Within HSE06//r²SCAN+rVV10, initially bare (110)-oriented rutile GeO2 after a surface uptake of 1.9 × 10¹⁴ HF/cm² (cell area 1.07 nm²) (remark: sensitive to the slab's thickness) is found to have a valence band maximum of the slab's upper half relative to vacuum of -8.99 eV and a CBM of the slab's upper half vs. vacuum of -4.75 eV.

An O atom (bonded to 4 In at 2.16 to 2.26 Å) in amorphous In2O3 (pristine, quenched model 6) was studied in r²SCAN with semicore states (remark: such values missed their lab check; a learned potential made the glass), where its ¹⁷O quadrupolar coupling constant C_Q equals 0.92 MHz.

NH2NH(ads) on Rh(211) precovered with cyclopentadienyl (Cp) groups at 1.7 per nm² (A = 1.78 nm²) was studied in rev-vdW-DF2 (remark: the search may have missed a lower arrangement of the layer), where its minimum adsorbate–surface N–Rh distance equals 2.04 Å, its N–H bond distance in the adsorbate equals 1.03 Å and its N-N bond length of the adsorbed species equals 1.43 Å.

Within r²SCAN on HSE06 geometries, Cl substituting for C paired with P substituting for Si (Cl(C)–P(Si)) in 4H-SiC in P63mc, No. 186 (4H polytype, charge -1, spin 1/2, on the hexagonal site of C and the quasi-cubic site of Si, about C1 symmetry, nucleus: Cl with 2 Si at 2.11 to 2.41 Å, part of the defect, 2.41 Å from the atom with the most spin) is found to have a ³⁵Cl NQCC of -23.8 MHz and a Voronoi atomic spin population ρ of 0.020 electrons.